First-principles data

Crystal & Symmetry & Theory & Result \\
\hline
Sn2SeBr2 & R-3m & r²SCAN+rVV10 & ρ 5.11 g/cm^3; decomposition energy (negative if stable) 63 meV per atom; energy of cohesion 3.15 eV atom⁻¹ \\
tetragonal Li$_2$MnF$_6$ & P4$_2$/mnm & r²SCAN+U & ρ 3.34 g/cm^3; decomposition energy (negative if stable) -82 meV per atom \\